Calculated properties

transition-state theory on rev-vdW-DF2//r2SCAN+rVV10 (no better than guessing on published processes) predicts that the initial uptake of tricarbonyl(trimethylenemethane)ruthenium after the inhibitor pentanenitrile (100 Pa; a full layer wherever it stays) on clean Ru(0001) vs. methylated amorphous SiO2 as a proxy for SiOCH, with Si-CH3 and OH densities of 2.8 and 1.4 nm⁻² (precursor at 10 Pa) (remark: this method missed its lab check on sticking probabilities; first steps on ideal surfaces, not a film's selectivity; one patch of a glass that a learned potential made; the limits are for a further step that takes 1 s or no time; the slab may have a lower form; this approach missed its lab check on selectivity; uptake on Ru(0001) is rough; uptake on SiOCH may be too low) has a lower bound on log10(r_uptake on Ru(0001) / r_uptake on SiOCH) at 250 °C of -0.7, a lower bound on log10(r_uptake on Ru(0001) / r_uptake on SiOCH) at 350 °C of -0.7, an upper bound of log_10(r_Ru(0001)/r_SiOCH), r = uptake rate, at 250 °C of 1.7 and an upper bound of log_10(r_Ru(0001)/r_SiOCH), r = uptake rate, at 350 °C of 3.4.